Computed values

scheelite-type ScVO4 / Boltzmann equation in r2SCAN / Wigner coherence term as a fraction of the total lattice thermal conductivity at 300 K (r2SCAN, Boltzmann transport) 12.69 % / ratio of κL in the most conductive direction to that in the least conductive at 300 K (Boltzmann transport, r²SCAN) 1.46 / smallest principal value of the lattice thermal conductivity tensor at 300 K from the Boltzmann transport equation with r²SCAN 4.17 W/m-K / mode-averaged phonon linewidth normalized by frequency at 300 K with the r2SCAN meta-GGA 2.5 % / lattice thermal conductivity (κxx + κyy + κzz)/3 at 300 K in r2SCAN 5.46 W/m-K
Bi2Se2S (space group R-3m) / r2SCAN+rVV10 / phononic thermal conductivity κph parallel to the crystallographic a axis at 300 K from the BTE at the r2SCAN level 3.06 W/m-K / b-axis κl at T = 300 K obtained by solving the BTE with the r²SCAN functional 3.06 W/m-K / c-axis lattice thermal conductivity at 300 K from the Boltzmann transport equation with r2SCAN 0.92 W/m-K / phonon MFP at 50% of cumulative κL at 300 K from the Boltzmann transport equation with r2SCAN 33.9 nm / directionally averaged lattice thermal conductivity κl at 300 K for a monoisotopic composition (Peierls–Boltzmann equation, r2SCAN) 2.35 W/m-K / four-phonon scattering rate of heat-carrying phonons normalized to their total rate at 300 K (Boltzmann equation, r2SCAN functional) 8.0 %
AgCuZnSnTe4 (space group I-4) / r2SCAN+rVV10 / ρ_calc 6.00 g/cm³ / formation energy ΔEcp relative to the most competing phases 25 meV/atom / cohesive energy of the solid 3.02 eV/atom
double perovskite La2ZnIrO6 / Meep, on r2SCAN with the gap of HSE06 / dense L/S contrast of the mask 99.7 % / mask ΔBF between two pitches 15.2 nm